First-principles data

Task: estimate the DFT-PBEsol result for BaSrZr2O6 (I-42m) (remark: doubtful: the cell and its end members may not have kept one structure).
Answer: mixing energy relative to BaZrO3 and SrZrO3 in the I4/mcm structure 5.971 meV atom⁻¹